MgBeSn2As4 (magnesium beryllium tin arsenide) [I-4] by TM → calculated band-gap energy 0.77 eV
RbAlSi [P63/mmc] by LDA → lowest zone-center optical phonon frequency (negative if imaginary) 53.49 cm⁻¹